First-principles data

formula, system, method, remark, vertical IP [eV], adiabatic ionisation energy [eV], EA_vert [eV], EA_adiab [eV], vertical photodetachment energy of the anion [eV]
gaseous Zr(NCO)4, name: tetrakis(isocyanato)zirconium, ωB97M-V//ωB97X-D3(BJ), not checked against measurements, 11.17, 10.66, 1.11, 1.74, 2.57